Calculated properties

| formula | symmetry | case | theory | remark | γ_surf [J m⁻²] |
|---|---|---|---|---|---|
| TlSb2I3 | C2/m | (203) surface | r2SCAN+rVV10 | - | 0.18 |
| LaInBiSb | P21/m | (001) surface | r2SCAN+rVV10 | - | 0.85 |
| Na2InGaSn4 | P21 | (120) surface | r2SCAN+rVV10 | may be polar | 0.65 |
| Li2Ga | Cmcm, no. 63 | (1 0 0) slab | r²SCAN | - | 0.58 |
| Mg4In | I4/m, no. 87 | (2 3 1) slab | r²SCAN | - | 0.65 |
| HfF4 | I4/mmm, no. 139 | (1 0 5) slab | r2SCAN+rVV10 | - | 0.37 |
| Ga4Al6BiSb7As2 | P1, no. 1 | (1 0 2) slab | r²SCAN | - | 0.62 |
| C14H24 | C2/m, no. 12 | (0 2 1) slab | r2SCAN+rVV10 | - | 0.07 |
| Ca4Tm2Pb2CO | P4/mmm, no. 123 | (2 0 1) slab | r²SCAN | - | 1.17 |
| LaGaTeO6 | P312, no. 149 | (11-22) slab | r²SCAN | - | 1.18 |
| Li5GeP3 | Imm2, no. 44 | (1 0 1) slab | r²SCAN | may be polar | 0.46 |
| CsGe2Br5 | P1 | (011) surface | r2SCAN+rVV10 | - | 0.20 |